Σ3 (112)[11̄0] symmetric tilt CSL boundary in CsCl-type IrAl with Ir substituted by Ru, area per solute atom of 0.88 nm² / DFT (r2SCAN) (remark: not checked against measurements) / solute binding energy at the most stable site relative to a substitutional site in bulk IrAl, negative if bound: 0.17 eV